Simulation summary

Q: What does HSE06 hybrid DFT give for the interstitial O$_{2}$ molecule in InGaZnO$_{4}$ (amorphous, low density, 5.24 g/cm³) (at a site beside a void where it rests at charge 0 as a triplet O2 molecule, with O bonded to no metal, and O bonded to no metal) (remark: a learned potential made the glass; not checked against measurements, and a related check on crystals missed; one site in one model; includes a lasting rearrangement of the glass)?
A: The U_eff is 0.28 eV.